{"compound": "Ta5NbC6", "space_group": "P-3m1, no. 164", "system": "neutral boron interstitial defect (B_i), 48-atom cell", "method": "r2SCAN", "largest displacement of a host atom [angstrom]": 0.475}
{"compound": "Cs2SrSn2Se4", "space_group": "C2/m", "system": "neutral Se vacancy (7-fold site), 27-atom cell", "method": "HSE06", "largest displacement of a host atom [angstrom]": 0.348}
{"compound": "Ag3CuF8", "space_group": "R-3m, no. 166", "system": "neutral silver self-interstitial (Ag_i), 24-atom cell", "method": "r2SCAN", "largest displacement of a host atom [angstrom]": 0.332}
{"compound": "BaCu2In", "space_group": "R-3m, no. 166", "system": "neutral oxygen interstitial defect (O_i), 32-atom cell", "method": "r2SCAN", "largest displacement of a host atom [angstrom]": 0.170}
{"compound": "Sc3SiS2", "space_group": "Immm, no. 71", "system": "neutral sulfur self-interstitial (S_i), 30-atom cell", "method": "r2SCAN", "largest displacement of a host atom [angstrom]": 0.291}
{"compound": "MnGa2S2Se2", "space_group": "P1, no. 1", "system": "neutral sulfur self-interstitial (S_i), 35-atom cell", "method": "HSE06", "largest displacement of a host atom [angstrom]": 1.343}
{"compound": "Sr2Pd6BSi", "space_group": "C2/m, no. 12", "system": "neutral oxygen interstitial defect (O_i), 30-atom cell", "method": "r2SCAN", "largest displacement of a host atom [angstrom]": 0.538}
{"compound": "Hf4GeC2Bi", "space_group": "P-6m2, no. 187", "system": "neutral nitrogen interstitial defect (N_i), 32-atom cell", "method": "r2SCAN", "largest displacement of a host atom [angstrom]": 0.098}